Computed values

With BEEF-vdW, we obtain for KRbCd₂Ir₂Cl₁₂ in C2 (under uniaxial strain of +1% in the [100] direction) a calculated minimum direct band gap of 2.238 eV.

Calculations on SrSnSe₂ in Pmc2₁ with PET-OMat-S (machine-learned potential) yield an atomic volume of 30.4 Å³/atom.

Calculations on BiVCl₆ in R3̄ (under uniaxial strain of +2% in the [0001] direction) with BEEF-vdW yield a magnetic moment per atom of 0.25 μB/atom.

With SCAN, we obtain for InLiO2 in P63/mmc an electron effective mass m* of 0.33 m0.

With PET-OMat-S (machine-learned potential), we obtain for Ti₃NbSi₂ in Cmmm an atomic volume of 15.9 Å³/atom.

Calculations on Nb₁₁W in Immm (under uniaxial strain of -1.5% in the [010] direction) with r2SCAN meta-GGA yield an atomic volume of 17.8 Å³/atom.

With DFT-LDA, we obtain for FeP in I4/mmm a magnetic moment per atom of 0.00 μB/atom.

With GGA-PBEsol, we obtain for Ti₆FeGa₂ in P6̄2m a DOS within ~0.2 eV of EF of 1.272 states/eV per atom.

Calculations on Mo3GaC2 in P63/mmc with SevenNet-0 (machine-learned potential) yield a lowest ω_opt(Γ) (< 0 if imaginary) of 37.23 cm⁻¹.

Calculations on LaCoGe in P4/nmm (antiferromagnetic order between adjacent (100) planes) with GGA-PBEsol (remark: doubtful) yield a DOS within ~0.4 eV of EF of 0.773 states/eV per atom and a largest on-site spin moment of 0.446 Bohr magnetons.

Calculations on C₁₈H₄F₄N₄O₄ in P1̄ with r²SCAN+D4 (remark: without LO-TO splitting) yield an ω_max(Γ) of 3218 cm⁻¹.

With r2SCAN meta-GGA, we obtain for Mg₃SnSi₂O₈ in C2/m (+2% (100) biaxial strain) an atomic volume of 12.1 Å³/atom.